Calculated properties

We ran transition-state theory on rev-vdW-DF2//r²SCAN+rVV10 (no better than guessing on published processes) on the initial uptake of MoCl5 after the inhibitor 2,2,6,6-tetramethyl-3,5-heptanedione (enol) (100 Pa; a layer with a one-molecule gap in each cell wherever it stays) on bare Mo(110) vs. a-SiO₂ (4.1 OH/nm²) (at 10 Pa precursor) (remark: this method missed its lab check on sticking probabilities; first steps on ideal surfaces, not a film's selectivity; one patch of a glass that a learned potential made; the slab has a lower form; this approach missed its lab check on selectivity; uptake on Mo(110) may be too high; uptake on SiO2 is rough) and found that its log10[uptake rate on Mo(110) / uptake rate on SiO₂] at 250 °C is 2.0, its log10[uptake rate on Mo(110) / uptake rate on SiO₂] at 400 °C is 2.5 and its log10[uptake rate on Mo(110) / uptake rate on SiO₂] at 550 °C is 2.8. We ran r²SCAN on HSE06 geometries on interstitial Ti in wurtzite GaN (space group P63mc) (charge +2, spin 1, about C3v symmetry, nucleus: Ga with 4 N at 1.94 to 1.97 Å, 4.08 Å from the atom with the most spin, mean of 3 alike) (remark: the isotropic part lacks core polarization; in a test radical the isotropic part was over 25% off the all-electron value) and found that its isotropic hf interaction constant a of ⁶⁹Ga is -5.22 MHz and its ⁶⁹Ga anisotropic hyperfine parameter b (A∥ = a + 2b) is -0.41 MHz. When the (11-27)[1-100] symmetric tilt grain boundary in hcp Ti is calculated with r²SCAN + Landauer transport (remark: this method missed its lab check; a lower structure may exist; may depend on the cell's size; may not be converged; its magnetic state is unsure), the specific resistance (resistance × area) is 3.90 fΩ m², the average probability of electron reflection is 71.4 % and the Landauer G/A is 0.1831 ×10¹⁵ S/m². When the aqueous cleavage of the Si-O bond of Si(CH3)(OH)2-OSiH3 (a cluster model of a low-k organosilicate) by NH2OH (by its O) (3 added explicit waters, c(etchant) = 1 mol/L, along the associative path) is calculated with r²SCAN-D4/SMD//B3LYP-D4 (remark: this method missed its lab check; the change with temperature is unreliable), the decadic logarithm of the Eyring–Polanyi rate per bond in s⁻¹ at 80 °C with etchant at 1 mol dm⁻³ is -1.5. We ran PBEsol on P21/c ZrO₂ with 6.25% of the cations replaced by Ti (lattice-matched to the polar phase's (001) plane under -1% biaxial strain, own minimum-energy orientation, cation disorder from a single Zr₃₀Ti₂O₆₄ SQS) (remark: not checked against measurements) and found that its energy relative to the polar orthorhombic Pca2_1 film is -47.9 meV per formula unit. When gaseous FeO (name: iron monoxide) is calculated with B2GP-PLYP-D3(BJ)//ωB97X-D3(BJ) (remark: the double hybrid and the other functionals disagree), the first vertical ionization energy is 7.88 eV. When H2O adsorbed on Ru(10-11) is calculated with detailed balance with unit sticking on rev-vdW-DF2 (remark: this method missed its lab check on binding energies), the log10(k_d/s⁻¹) for desorption at 200 °C is 8.6, the log10(k_d/s⁻¹) for desorption at 300 °C is 9.6 and the log10(k_d/s⁻¹) for desorption at 400 °C is 10.3. We ran rev-vdW-DF2 on SiCl* + * → Cl* + Si* on Si-terminated tetragonal MoSi₂(112), with * a surface site (remark: the saddle has no imaginary mode on a rigid slab; the saddle is mainly another motion than the bond's breaking) and found that its TS Si···Cl distance (bond cleavage) is 2.22 Å, its net QTAIM charge on the adsorbate in the transition state is -0.16 e and its zero-point vibrational energy correction to the forward reaction barrier is -0.02 eV. When a Si dangling bond (backed by three O) near the interface of SiO2 on the polar faces of 4H-SiC (4.6 Å into the amorphous SiO2 from interface 1, the Si face, (0001), of 4H-SiC against SiO2, total charge 0, reaction: Si• + HCl → Si-Cl + H) is calculated with r²SCAN (remark: one path at one site in one model; only H's modes are counted, with one too many at the saddle; not checked against measurements), the ZPE correction to E_a,fwd with ordinary hydrogen (protium) is -0.090 eV, the zero-point energy correction to the forward activation energy, with deuterium is -0.064 eV, the zero-point shift of the backward barrier, protium is 0.041 eV, the zero-point shift of the backward barrier, ²H is 0.029 eV, the ZPE correction to the reaction energy (H) is -0.132 eV and the ΔZPE of reaction for D is -0.093 eV. When an isolated pair of neutral Cl and Te atoms (lowest electronic state found, spin-unrestricted) is calculated with scalar-relativistic r²SCAN, the N↑ − N↓ at 2 Å separation is 1 and the N↑ − N↓ at 2.2 Å separation is 1. When the aqueous cleavage of the Ge-Si bond of Ge(SiH3)2(OH)-SiH3 (a cluster model of SiGe) by F⁻ (3 further explicit waters, etchant at 1 mol/L, an alternative to the lowest path found, direct path with no adduct) is calculated with PBE0-D3(BJ)/SMD//B3LYP-D4 (remark: this method missed its lab check; rough, as a constrained structure stands in for a saddle; ωB97M-V's barriers for Ge and SiGe are far above those from measured etch rates), the ΔG‡(25 °C, largest rise from reactants or any earlier minimum) is 150.2 kJ/mol. When B on Si's site in zinc-blende GeSi (space group F-43m) (ordered model, charge -1, no free-carrier scattering, 1e20 defects/cm³) is calculated with HSE06 (partly with r²SCAN force constants) + T-matrix and Boltzmann transport (remark: the same calculation in r2SCAN missed its lab check on dopants that give free carriers; the real, disordered material conducts heat much less well), the LTC at room temperature with the defect modelled solely by its mass difference ΔM is 125 W/mK and the phonon thermal conductivity at room temperature with defect-induced force-constant changes but no mass difference is 108 W/mK. When a C atom (in C5HF6O2, which has no bond to the surface; bonded to O and 2 C; one of 2 alike) of reacted hexafluoroacetylacetone (enol) (split into C5HF6O2 (with no bond to the surface) and H (on N)) on AlN(0001), with NH2 on three in four of the top Al atoms and NH3 on the rest (coverage 1.00 per nm²) is calculated with PBEsol ΔSCF on r²SCAN+rVV10 geometries (remark: not checked against measurements; the slab has an unscreened polarization field; other products may be lower), the C 1s BE shift from the C site in an isolated Hhfac molecule coordinated to O and 2 C (adjacent non-hydrogen atoms at 1.23, 1.43 and 1.54 Å) is -3.51 eV. When nitrogen replacing oxygen in ferroelectric orthorhombic ZrO₂ (site 4a, local environment Zr: 3, O: 1, mean bond length at the site 2.23 Å) is calculated with r²SCAN with HSE06 band edges (remark: a further charge may be stable; this method missed its lab check), the minimum stable charge q_min is -1 e. We ran LDA on perovskite SrTiO₃ with 1 Zn and 2 Ta both substituting for Ti per 8 formula units (0 K clamped monodomain response, lowest-energy atomic arrangement found, zero-stress geometry in P1, axes a_pc ≤ b_pc ≤ c_pc) (remark: the same calculation in r2SCAN+rVV10 missed its lab check; a very soft mode makes the permittivity uncertain along one axis; the cell is polar, so this may be a frozen ferroelectric's response; its symmetry isn't settled; omits the quantum motion that keeps real SrTiO3 non-polar) and found that its lowest principal static dielectric constant is 82.0, its intermediate principal value of the static permittivity tensor is 137 and its max. principal static k-value is 144. When one H2O molecule in a-SiC:H (42 at.% H, Si₄₀C₄₄H₆₀) (at the limiting aperture of a single model cell, centered 1.59 Å from the closest atom of the undeformed glass, with a nearest contact of 1.77 Å from diffusant H to network H) is calculated with transition-state theory on r²SCAN+rVV10 (remark: not checked against measurements; the glass is a bond-switching model; what the saddle joins is unconfirmed; the barrier is only a lower bound for its path; a lower path may be missing; uncertain by an order of magnitude or more; a real film may be far more permeable), the log10 P at 200 °C for that cell (dilute-gas permeability P in mol/(m·s·Pa)) is -19.8 and the log10 P at 400 °C for that cell (dilute-gas permeability P in mol/(m·s·Pa)) is -18.3.